DFT results

r²SCAN gives BaAu2F12 (P-43m) (remark: has imaginary modes) a high-frequency dielectric constant of 2.33, an index of refraction of 1.53, an optical birefringence of 0.000, a reflectance in the transparent region below the gap of 0.043, a high-frequency polarizability α$_∞$ of 19.9 Å³ per formula unit and a highest LO frequency of the IR-active modes of 677 cm⁻¹.
HSE predicts that rhombohedral manganese hexafluorozirconate (MnZrF$_6$) (#148) has a high-frequency dielectric constant of 2.06, an index of refraction of 1.44, an optical birefringence of 0.005, a reflectance in the transparent region below the gap of 0.032 and a high-frequency polarizability α$_∞$ of 8.22 Å³ per formula unit.
HSE predicts that tetragonal RhNiAgF$_6$ (#102) has a high-frequency dielectric constant of 2.98, an index of refraction of 1.73, an optical birefringence of 0.007, a reflectance in the transparent region below the gap of 0.071 and a high-frequency polarizability α$_∞$ of 11.2 Å³ per formula unit.
r²SCAN predicts that orthorhombic AlBiAg$_2$S$_4$ (#31) has a high-frequency dielectric constant of 6.92, an ionic contribution to the dielectric constant of 6.21, an index of refraction of 2.63, an optical birefringence of 0.377, a reflectance in the transparent region below the gap of 0.202 and a high-frequency polarizability α$_∞$ of 30.3 Å³ per formula unit.
HSE predicts that Bi2AlSe2BrCl4 (P-1) has a high-frequency dielectric constant of 5.49, an index of refraction of 2.34, an optical birefringence of 0.543, a reflectance in the transparent region below the gap of 0.161 and a high-frequency polarizability α$_∞$ of 39.6 Å³ per formula unit.
r²SCAN gives cubic Zn$_4$Se$_3$S (#215) a high-frequency dielectric constant of 6.15, an ionic contribution to the dielectric constant of 3.11, an index of refraction of 2.48, an optical birefringence of 0.000, a reflectance in the transparent region below the gap of 0.181 and a high-frequency polarizability α$_∞$ of 26.5 Å³ per formula unit.
r²SCAN predicts that monoclinic Ga$_2$MgTeO$_6$ (#15) has a high-frequency dielectric constant of 4.06, an ionic contribution to the dielectric constant of 9.28, an index of refraction of 2.02, an optical birefringence of 0.130, a reflectance in the transparent region below the gap of 0.113 and a high-frequency polarizability α$_∞$ of 14.4 Å³ per formula unit.
HSE gives NaPr2OsO6 (P21/c) a high-frequency dielectric constant of 4.40, an index of refraction of 2.10, an optical birefringence of 0.067, a reflectance in the transparent region below the gap of 0.126 and a high-frequency polarizability α$_∞$ of 16.8 Å³ per formula unit.
r²SCAN gives RbSrPO4 (Pnma) (remark: has imaginary modes) a high-frequency dielectric constant of 2.75, an index of refraction of 1.66, an optical birefringence of 0.003, a reflectance in the transparent region below the gap of 0.061, a high-frequency polarizability α$_∞$ of 9.04 Å³ per formula unit and a highest LO frequency of the IR-active modes of 1092 cm⁻¹.
PBEsol+U gives rhombohedral Ag$_6$BaF$_{12}$ (#166) (remark: has imaginary modes) a high-frequency dielectric constant of 11.6, an index of refraction of 3.40, an optical birefringence of 2.561, a reflectance in the transparent region below the gap of 0.298, a high-frequency polarizability α$_∞$ of 51.3 Å³ per formula unit and a highest LO frequency of the IR-active modes of 448 cm⁻¹.
HSE gives tetragonal MoTiY$_2$O$_8$ (#82) a high-frequency dielectric constant of 4.33, an index of refraction of 2.08, an optical birefringence of 0.063, a reflectance in the transparent region below the gap of 0.123 and a high-frequency polarizability α$_∞$ of 18.3 Å³ per formula unit.
HSE predicts that triclinic potassium dimolybdate (K$_2$Mo$_2$O$_7$) (#2) has a high-frequency dielectric constant of 3.04, an index of refraction of 1.74, an optical birefringence of 0.198, a reflectance in the transparent region below the gap of 0.073 and a high-frequency polarizability α$_∞$ of 17.0 Å³ per formula unit.
r²SCAN predicts that Ti3Pt4Bi2Sb2 (I-42m) has a high-frequency dielectric constant of 20.3, an ionic contribution to the dielectric constant of 3.80, an index of refraction of 4.51, an optical birefringence of 0.039, a reflectance in the transparent region below the gap of 0.406 and a high-frequency polarizability α$_∞$ of 50.2 Å³ per formula unit.
r2SCAN+U and HSE06 predicts that tetragonal Mn$_2$MgF$_6$ (#136) has a high-frequency dielectric constant of 2.16, an ionic contribution to the dielectric constant of 4.38, an index of refraction of 1.47, an optical birefringence of 0.025, a reflectance in the transparent region below the gap of 0.036 and a high-frequency polarizability α$_∞$ of 7.40 Å³ per formula unit.
r2SCAN+U gives orthorhombic Pt$_2$NiMgO$_6$ (#65) a high-frequency dielectric constant of 7.69, an ionic contribution to the dielectric constant of 3.59, an index of refraction of 2.77, an optical birefringence of 0.194, a reflectance in the transparent region below the gap of 0.221 and a high-frequency polarizability α$_∞$ of 17.4 Å³ per formula unit.
r2SCAN and r2SCAN+rVV10 predicts that BaTeS3 (Pna21) has a high-frequency dielectric constant of 6.58, an ionic contribution to the dielectric constant of 5.90, an index of refraction of 2.57, an optical birefringence of 0.125, a reflectance in the transparent region below the gap of 0.193 and a high-frequency polarizability α$_∞$ of 22.1 Å³ per formula unit.
r2SCAN and r2SCAN+rVV10 gives monoclinic C$_3$H$_4$KN$_7$O (#4) a high-frequency dielectric constant of 2.65, an ionic contribution to the dielectric constant of 1.72, an index of refraction of 1.63, an optical birefringence of 0.332, a reflectance in the transparent region below the gap of 0.057 and a high-frequency polarizability α$_∞$ of 14.3 Å³ per formula unit.
r²SCAN gives cubic BiRbCs$_2$F$_6$ (#225) (remark: has imaginary modes) a high-frequency dielectric constant of 2.26, an index of refraction of 1.50, an optical birefringence of 0.000, a reflectance in the transparent region below the gap of 0.041, a high-frequency polarizability α$_∞$ of 16.7 Å³ per formula unit and a highest LO frequency of the IR-active modes of 396 cm⁻¹.
r²SCAN gives Cu3Mg2SbO6 (R-3c) a high-frequency dielectric constant of 4.87, an ionic contribution to the dielectric constant of 2.89, an index of refraction of 2.21, an optical birefringence of 0.202, a reflectance in the transparent region below the gap of 0.142 and a high-frequency polarizability α$_∞$ of 19.1 Å³ per formula unit.
r2SCAN and r2SCAN+rVV10 gives tetragonal SnBeAg$_2$Se$_4$ (#82) a high-frequency dielectric constant of 8.28, an ionic contribution to the dielectric constant of 2.68, an index of refraction of 2.88, an optical birefringence of 0.002, a reflectance in the transparent region below the gap of 0.234 and a high-frequency polarizability α$_∞$ of 32.6 Å³ per formula unit.
HSE predicts that orthorhombic yttrium scandate (YScO$_3$) (#73) has a high-frequency dielectric constant of 3.75, an index of refraction of 1.94, an optical birefringence of 0.010, a reflectance in the transparent region below the gap of 0.102 and a high-frequency polarizability α$_∞$ of 7.64 Å³ per formula unit.
HSE gives monoclinic AlPSe$_4$ (#15) a high-frequency dielectric constant of 4.92, an index of refraction of 2.22, an optical birefringence of 0.377, a reflectance in the transparent region below the gap of 0.143 and a high-frequency polarizability α$_∞$ of 22.7 Å³ per formula unit.
HSE predicts that monoclinic FeAs$_4$ (#12) has a high-frequency dielectric constant of 16.2, an index of refraction of 4.02, an optical birefringence of 0.128, a reflectance in the transparent region below the gap of 0.362 and a high-frequency polarizability α$_∞$ of 18.0 Å³ per formula unit.
HSE gives hexagonal Cr$_2$Cs$_3$I$_9$ (#194) a high-frequency dielectric constant of 4.20, an index of refraction of 2.05, an optical birefringence of 0.046, a reflectance in the transparent region below the gap of 0.118 and a high-frequency polarizability α$_∞$ of 69.3 Å³ per formula unit.